Simulation summary

Q: What does ωB97M-V//r2SCAN+rVV10 give for the reaction In* + 3 F* + 3 HCl(g) → In vacancy + InCl3(g) + 3 HF(g) at a top In atom (originally bonded to 6 F) on InF<sub>3</sub> (01-12) (1.17 nm² cell) (remark: r2SCAN+rVV10 missed its lab check on which materials etch)?
A: The total reaction energy per atom removed is 2.97 eV.

Task: estimate the HSE06-D3(BJ)//r2SCAN+rVV10 result for the reaction Mg* + 2 F* + 2 SiH4(g) → Mg vacancy + MgH2(g) + 2 SiH3F(g) at a top Mg atom (originally bonded to 5 F) on MgF2(110) (1.58 nm² cell) (remark: r2SCAN+rVV10 missed its lab check on which materials etch).
Answer: total reaction energy per atom removed 7.11 eV

Q: What does RPBE//r2SCAN+rVV10 give for the etch reaction YF3(s) + 2 C2H6(g) → YF(C2H5)2(g) + 2 HF(g) of bulk YF3 in Pnma (remark: only r2SCAN+rVV10 has a lab check's verdict)?
A: The total reaction energy per atom removed is 8.07 eV.

Q: What does r2SCAN+rVV10 give for the reaction Hf* + 4 F* + Htfac(g) → Hf vacancy + HfF3(tfac)(g) + HF(g) (tfac = trifluoroacetylacetonate) at a top Hf atom (originally bonded to 6 F) on HfF<sub>4</sub> (100) (1.52 nm² cell) (remark: this method missed its lab check on which materials etch)?
A: The total reaction energy per atom removed is 3.46 eV.

Q: What does RPBE//r2SCAN+rVV10 give for the etch reaction ZnF2(s) + 2 H2(g) → ZnH2(g) + 2 HF(g) of periodic bulk crystal of ZnF<sub>2</sub> in P42/mnm (remark: only r2SCAN+rVV10 has a lab check's verdict)?
A: The total reaction energy per atom removed is 2.15 eV.

Task: estimate the rev-vdW-DF2//r2SCAN+rVV10 result for the etch reaction Rh(s) + HCOOH(g) → Rh(HCOO)(g) + 0.5 H2(g) of solid rhodium in Fm-3m (remark: only r2SCAN+rVV10 has a lab check's verdict).
Answer: total reaction energy per atom removed 4.93 eV

Q: What does r2SCAN+rVV10 give for the etch reaction HfF4(s) + 2 CO(g) → HfF4(CO)2(g) of periodic bulk crystal of HfF<sub>4</sub> in C2/c?
A: The total reaction energy per atom removed is 2.07 eV.

Task: estimate the HSE06-D3(BJ)//r2SCAN+rVV10 result for the reaction Mg* + 2 Cl* + 2 C2H6(g) → Mg vacancy + Mg(C2H5)2(g) + 2 HCl(g) at a top Mg atom (originally bonded to 5 Cl) on MgCl<sub>2</sub> (10-14) (1.56 nm² cell) (remark: r2SCAN+rVV10 missed its lab check on which materials etch).
Answer: total reaction energy per atom removed 8.35 eV

Task: estimate the HSE06-D3(BJ)//r2SCAN+rVV10 result for the reaction Sn* + 4 F* + 3 Hacac(g) → Sn vacancy + SnF(acac)3(g) + 3 HF(g) at a top Sn atom (originally bonded to 6 F) on SnF<sub>4</sub> (001) (1.65 nm² cell) (remark: r2SCAN+rVV10 missed its lab check on which materials etch).
Answer: total reaction energy per atom removed 3.86 eV

Q: What does ωB97M-V//r2SCAN+rVV10 give for the etch reaction NiCl2(s) + HNMe2(g) → NiCl(NMe2)(g) + HCl(g) of bulk NiCl2 in R-3m (remark: only r2SCAN+rVV10 has a lab check's verdict)?
A: The total reaction energy per atom removed is 3.47 eV.

Q: What does ωB97M-V//r2SCAN+rVV10 give for the reaction Al* + 3 F* + 2 H(Me2amd)(g) → Al vacancy + AlF(Me2amd)2(g) + 2 HF(g) (Me2amd = N,N'-dimethylacetamidinate) at a top Al atom (originally bonded to 5 F) on five-coordinate site of α-AlF<sub>3</sub>(01-12) (1.92 nm² cell) (remark: r2SCAN+rVV10 missed its lab check on which materials etch)?
A: The total reaction energy per atom removed is 5.68 eV.

Task: estimate the HSE06-D3(BJ)//r2SCAN+rVV10 result for the reaction Al* + 3 F* + HCl(g) → Al vacancy + AlF2Cl(g) + HF(g) at a top Al atom (originally bonded to 4 F and 2 O) on amorphous AlOF model (in a rebuilt form of the surface, 1.39 nm² cell) (remark: r2SCAN+rVV10 missed its lab check on which materials etch; one site of one small amorphous model).
Answer: total reaction energy per atom removed 5.43 eV

Q: What does r2SCAN+rVV10 give for the etch reaction AgCl(s) + NH3(g) → AgCl(NH3)(g) of bulk AgCl in Fm-3m?
A: The total reaction energy per atom removed is 1.03 eV.

Q: What does HSE06-D3(BJ)//r2SCAN+rVV10 give for the reaction Y* + 3 F* + Sn(acac)2(g) → Y vacancy + YF2(acac)(g) + SnF(acac)(g) at a top Y atom (originally bonded to 3 O and 3 F) on Y<sub>2</sub>O<sub>3</sub>(111) (bixbyite, Ia-3, fluorinated surface, 3.1 F/nm²) (1.94 nm² cell) (remark: r2SCAN+rVV10 missed its lab check on which materials etch)?
A: The total reaction energy per atom removed is 7.46 eV.

Task: estimate the HSE06-D3(BJ)//r2SCAN+rVV10 result for the etch reaction NiO(s) + 2 CH3COOH(g) → Ni(CH3COO)2(g) + H2O(g) of periodic bulk crystal of NiO in Fm-3m (remark: only r2SCAN+rVV10 has a lab check's verdict; a structure isn't fully relaxed; another spin state is close in energy).
Answer: total reaction energy per atom removed 1.34 eV

Q: What does RPBE//r2SCAN+rVV10 give for the etch reaction CuCl2(s) + Hacac(g) → CuCl(acac)(g) + HCl(g) of bulk CuCl2 in C2/m (remark: only r2SCAN+rVV10 has a lab check's verdict)?
A: The total reaction energy per atom removed is 0.40 eV.

Q: What does RPBE//r2SCAN+rVV10 give for the reaction La* + 3 F* + 2 Sn(acac)2(g) → La vacancy + LaF(acac)2(g) + 2 SnF(acac)(g) at a top La atom (originally bonded to 9 F) on LaF<sub>3</sub> (0001) (1.33 nm² cell) (remark: r2SCAN+rVV10 missed its lab check on which materials etch)?
A: The total reaction energy per atom removed is 1.68 eV.

Task: estimate the r2SCAN+rVV10 result for the reaction Ga* + 3 F* + CH3OH(g) → Ga vacancy + GaF2(OCH3)(g) + HF(g) at a top Ga atom (originally bonded to 3 F and 2 O) on (010) surface of fluorinated β-Ga<sub>2</sub>O<sub>3</sub>, 11.6 F atoms/nm² (1.37 nm² cell) (remark: this method missed its lab check on which materials etch; the surface is metastable, as it has a lower form).
Answer: total reaction energy per atom removed 5.18 eV

Q: What does RPBE//r2SCAN+rVV10 give for the reaction Hf* + 4 F* + 4 HBr(g) → Hf vacancy + HfBr4(g) + 4 HF(g) at a top Hf atom (originally bonded to already come out onto the surface, 6.3 Å from its site, and has 6 F) on F-terminated m-HfO<sub>2</sub>(-111) (18.3 F nm⁻²) (in a rebuilt form of the surface, 1.31 nm² cell) (remark: r2SCAN+rVV10 missed its lab check on which materials etch; the surface has many rebuilt forms, and lower ones may exist; the surface is metastable, as it has a lower form)?
A: The total reaction energy per atom removed is 1.97 eV.

Q: What does rev-vdW-DF2//r2SCAN+rVV10 give for the reaction Sn* + 4 F* + 2 CH4(g) → Sn vacancy + SnF2(CH3)2(g) + 2 HF(g) at a top Sn atom (originally bonded to 5 O and 1 F) on rutile SnO<sub>2</sub>(110) fluorinated to a coverage of 9.3 F atoms/nm² (1.29 nm² cell) (remark: r2SCAN+rVV10 missed its lab check on which materials etch; sensitive to the slab's thickness)?
A: The total reaction energy per atom removed is 5.60 eV.

Q: What does HSE06-D3(BJ)//r2SCAN+rVV10 give for the reaction Sc* + 3 F* + 3 SiCl4(g) → Sc vacancy + ScCl3(g) + 3 SiFCl3(g) at a top Sc atom (originally bonded to 5 F) on ScF<sub>3</sub>(100) at its fivefold site (1.62 nm² cell) (remark: r2SCAN+rVV10 missed its lab check on which materials etch; the vacancy's form may be peculiar to r2SCAN+rVV10)?
A: The total reaction energy per atom removed is 4.75 eV.

Task: estimate the HSE06-D3(BJ)//r2SCAN+rVV10 result for the etch reaction 1/2 Cu2O(s) + HCOOH(g) → Cu(HCOO)(g) + 0.5 H2O(g) of bulk Cu2O in Pn-3m (remark: only r2SCAN+rVV10 has a lab check's verdict).
Answer: total reaction energy per atom removed 2.33 eV

Q: What does HSE06-D3(BJ)//r2SCAN+rVV10 give for the reaction Zr* + 4 F* + H(Me2amd)(g) → Zr vacancy + ZrF3(Me2amd)(g) + HF(g) (Me2amd = N,N'-dimethylacetamidinate) at a top Zr atom (originally bonded to 6 F) on beta-ZrF<sub>4</sub> (-111) (1.80 nm² cell) (remark: r2SCAN+rVV10 missed its lab check on which materials etch)?
A: The total reaction energy per atom removed is 2.65 eV.

Task: estimate the r2SCAN+rVV10 result for the reaction Hf* + 4 F* + CH4(g) → Hf vacancy + HfF3(CH3)(g) + HF(g) at a top Hf atom (originally bonded to 5 F and 1 O) on am-HfO<sub>2</sub> with 6.7 F per nm² of surface (1.19 nm² cell) (remark: this method missed its lab check on which materials etch; one patch of a glass that a learned potential made; the surface is metastable, as it has a lower form).
Answer: total reaction energy per atom removed 6.59 eV